DFT results

According to r²SCAN on r²SCAN+rVV10 geometries, a surface W atom (bonded to 10 W, and to C and Co of the adsorbate; level with the adsorbate-free surface's top heavy atom) beside the adsorbed product of the step Co(C5H5)(CO)* → Co(C5H5)* + CO* (earlier: CoCp(CO)2 dissociates at its bond to CO) on clean W(110) (surface concentration Γ = 0.88 nm⁻²) (remark: the product may have lower forms) has a ground-state partial charge on W from Bader analysis of 0.26 e and a q_Bader(W) with the core hole (hole charge included) of -0.32 e.